## Si dangling bond (backed by two N and one O) with B in place of the Si near the interface of SiO2 on Si3N4, at a depth of 0.7 Å in amorphous Si3N4 from interface 2
HISS results
remark: one site in one model; shallow levels aren't counted
charge state stable throughout the band gap of amorphous Si3N4: 0.00 e

## electron-impact fragmentation of Pt(PF3)3 gas into the positive ion Pt(PF3)2⁺ and the negative ion PF3⁻
r²SCAN-D4//ωB97X-D3(BJ) results
remark: not checked against measurements
thermochemical threshold at 0 K: 10.37 eV

## ferroelectric lithium metatantalate (R3c, #161), sodium at the lithium position (NaLi)
G₀W₀@r²SCAN + r²SCAN relaxation energies results
remark: the carriers may be the host's own; a charge may not be stable; the host's gap is unsure; the carriers probably lie mostly on the host's atoms; not converged with the cell's size; not checked against measurements
(4+/3+) charge transition level above the VBM: 0.76 eV

## amorphous In-Ga-Zn-O (In:Ga:Zn = 1:3:6), H atom (neighbours Zn at 1.71 Å (which has 4 O), Zn at 1.72 Å (4 O); nearest O at 2.43 and 2.46 Å) with the most spin in its sphere at interstitial H (charge 0; as H on metal; nearest metals Zn at 1.7 Å, Zn at 1.7 Å, Ga at 2.5 Å, Zn at 2.9 Å and In at 3.4 Å)
HSE06 on r²SCAN geometries results
remark: a learned potential made the glass; the structure isn't a minimum in HSE06; this form is never the stable one in HSE06
local s spin magnetization inside the PAW sphere: 0.225 electrons

## Mo(110), with half a layer of O in threefold hollows (2×1), Cl atom (in AlCl2; bonded to Al; Cl-Al 2.08 Å) of reacted AlCl3 (split into AlCl2 (on O) and Cl (on Mo)), coverage 0.89 per nm²
r²SCAN+rVV10 results
remark: other products may be lower
vertical position with respect to the top non-H surface atom prior to adsorption: 2.9 Å

## the reaction Mo((CH3)3CN)(NH)* → Mo(NH)* + (CH3)3CN* on Mo/N-terminated β-Mo2N(001)
harmonic transition-state theory on optB88-vdW//rev-vdW-DF2 results
remark: the same calculation in rev-vdW-DF2 missed its lab check on barriers; the program warned about an electronic state; only an estimate, as no saddle converged
log10 of the rate constant of the forward reaction in s⁻¹ at 200 °C: -1.8
log10 of the rate constant of the forward reaction in s⁻¹ at 300 °C: 0.7
log10 of the rate constant of the forward reaction in s⁻¹ at 400 °C: 2.5
log10 kb (s⁻¹ per site, unit coverages) at 300 °C: 10.2

## AlAs (aluminium arsenide), indium at the aluminum position (InAl), chemical potentials referenced to the elemental phases
HSE06 results
remark: not checked against measurements
defect formation energy at mid-gap: 0.66 eV
equilibrium charge state for a mid-gap Fermi level: 0.00 e
charge-state 0 formation energy (EF at the VB maximum): 0.66 eV

## monoclinic hafnium(IV) oxide (P21/c, #14), iron at the hafnium position (FeHf), charge 0, spin 2, about C1 symmetry, nucleus: O with 3 Hf at 2.09 to 2.19 Å and 1 Fe at 2.26 Å, 2.26 Å from the atom with the most spin
HSE06 results
remark: the ground state is unsure
isotropic part of the ¹⁷O hyperfine tensor: -10.7 MHz
A_dip(¹⁷O) (A∥ = A_iso + 2A_dip): -3.04 MHz
e²qQ/h for ¹⁷O: -1.26 MHz
nuclear quadrupole coupling asymmetry η: 0.26
net spin within the atom's Voronoi cell: 0.061 electrons
integrated s spin density inside the atomic PAW sphere: 0.005 electrons

## amorphous In-Ga-Zn-O (In:Ga:Zn = 4:2:3), Zn atom (bonded to 4 O; 2.66 Å from the defect) at interstitial H (charge -1; as a hydroxyl; nearest metals Zn at 2.7 Å, Ga at 2.7 Å, Zn at 2.7 Å, In at 2.8 Å and In at 3.0 Å)
HSE06 on r²SCAN geometries results
remark: such values missed their lab check; a learned potential made the glass; metals trap two of the electrons, and in HSE06 such forms are almost never as stable as charge +1; includes a lasting rearrangement of the glass
electric quadrupole interaction constant C_Q(⁶⁷Zn): 26.0 MHz

## reaction Ru(tmm)(CO)3(g) + 3 [AlH(CH3)2]2(g) → RuAl6(s) + CH3C(CH2)CH3(g) + 3 CO(g) + 2 H2(g) + 12 CH3(g), tmm: trimethylenemethane
rev-vdW-DF2 results
remark: this method missed its lab check, putting depositions too far uphill
reaction energy without zero-point or thermal corrections: 22.47 eV
free energy change of the reaction at 200 °C, 1 bar of each gas: 12.07 eV
free energy change of the reaction at 300 °C, 1 bar of each gas: 10.16 eV
free energy change of the reaction at 400 °C, 1 bar of each gas: 8.26 eV

## 5-coordinate surface site on α-AlF3(01-12), ligand transfer F* + SiCl4 → Cl* + SiFCl3, which hands Cl to a top Al atom (originally bonded to 5 F), cell area 1.92 nm²
rev-vdW-DF2//r²SCAN+rVV10 results
remark: r2SCAN+rVV10 missed its lab check on barriers; this method's largest rise lies between other states
intrinsic activation energy (relative to the adsorbed reactant): 0.29 eV
TS energy relative to separated reactants: -0.22 eV
reverse barrier height referenced to the adsorbed products: 0.09 eV

## bare RuAl(110), Si atom (bonded to 2 H, and to 2 Ru and 2 Al of the surface) of intact adsorbed SiH3, coverage 1.00 per nm²
r²SCAN ΔSCF on r²SCAN+rVV10 geometries results
remark: its lab check passed, but had no case like this; partly dissociated, with a bond stretched by over 18%; at best metastable, as a reacted form is lower
binding energy Eb of the silicon 2p3/2 level with respect to the Fermi energy after calibration to one experimental line: 99.43 eV

## N on O's site in amorphous In-Ga-Zn oxide (In:Ga:Zn = 2:1:2), at an O site originally bonded to Zn at 1.98 Å, In at 2.08 Å, In at 2.09 Å
DD-PBE0 results
remark: a learned potential made the glass; not checked against measurements, and a related check on crystals missed; one site in one model
ΔE for filling V_O with ½N2 (q = 0 → -1, EF = E_CBM, negative if favorable): 0.46 eV
ΔE for filling V_O with ½N2 (q = +2 → -1, EF = E_CBM, negative if favorable): -0.07 eV

## H-covered AlN(000-1), reaction GaH(g) → GaH* (adsorption of a growth species), H on three top atoms in four, 1.00 nm² cell
r²SCAN+rVV10 results
remark: charges from the smooth valence density
Bader charge of the adsorbed Ga atom: 0.41 e
Bader charge of the adsorbed H atom: -0.52 e

## low-density amorphous InGaZnO4 (5.24 g/cm³), O atom (bonded to 1 In, 1 Ga and 1 Zn; 3.74 Å from the defect) (the higher in shift of 2 such) at an O vacancy holding one H (charge +1; as H on metal; the missing O was bonded to 1 Ga and 2 Zn; nearest metals Ga at 1.9 Å, Zn at 2.1 Å, Zn at 2.2 Å, Zn at 3.0 Å and Ga at 3.0 Å)
r2SCAN results
remark: not checked against measurements; a learned potential made the glass; includes a lasting rearrangement of the glass; without the cell's charged background, about 0.2 eV higher per unit of positive charge; with the core hole its sign may differ
initial-state oxygen 1s core-electron binding energy minus its mean value in the film without defects: 0.26 eV
change in the atom's initial-state O 1s binding energy on introducing the defect: 0.35 eV

## alpha-quartz silicon(IV) oxide (P3221, #154), phosphorus at the oxygen position (PO), total spin moment of 1 μB in the +4 charge state and 0 μB in the +3 charge state, with a metastable structure in the +4 charge state
HSE06 results
remark: it has rearranged away from the named sites; one charge is never the lowest (negative U); an unsure charge correction
total mass-weighted distortion ΔQ (+4/+3): 13.45 amu^½ Å
maximum atomic displacement between charge states +4 and +3: 1.17 Å